Task: estimate the SevenNet-l3i5 (machine-learned potential) result for KLaTi₂O₆ (No. 225).
Answer: lowest optical phonon at the zone centre (negative if imaginary) -152.1 cm⁻¹

Task: estimate the GGA-PBEsol result for a nanosheet of CrNiBr₆.
Answer: work function 5.99 eV